gaseous PtI2, name: platinum diiodide / ωB97X-D3(BJ) / Hirshfeld charge on Pt: 0.11 e / Hirshfeld charge per I atom: -0.06 e / Hirshfeld spin population on the Pt atom: 1.09 / Hirshfeld atomic spin population of each I: 0.45
gaseous PtMe2(cod), name: (1,5-cyclooctadiene)dimethylplatinum / ωB97X-D3(BJ) / Hirshfeld charge on Pt: 0.36 e / Hirshfeld fragment charge per coordinated methyl group: -0.20 e / Hirshfeld charge on the 1,5-cyclooctadiene ligand: 0.05 e